Calculated properties

Hf₆SnBi₂ (P-62c)
functional: r²SCAN+SOC
remark: doubtful: it includes the strain energy of another functional's geometry
E − E(P-62m order, 50% unlike pairs): 33.93 meV per atom

Zr6GeBi2 (P-62c)
functional: TM
remark: doubtful: it includes the strain energy of another functional's geometry
E − E(P-62m order, 50% unlike pairs): 123.5 meV per atom